Simulation summary

| crystal | symmetry | case | theory | calculated Eg (direct) [eV] | measured |
|---|---|---|---|---|---|
| LaLuAl2O6 | #164 | - | HSE06 | 5.266 | - |
| ZrO2 | #137 | - | LAK | 4.768 | ZrO2 (tetragonal, P42/nmc): smallest direct gap 5.87 eV (film, nanostructure, 5 nm layers in Al2O3 nanolaminate, Al2O3 absorption subtracted, optical transmission and reflection) |
| ordered PbZr0.5Ti0.5O3 | #25 | under biaxial strain of +1.2% in the (010) plane | HSE06 | 3.725 | - |
| ordered Sn0.5Si0.25Ge0.25O2 | #47 | under biaxial strain of +1% in the (001) plane | PBEsol | 0.881 | - |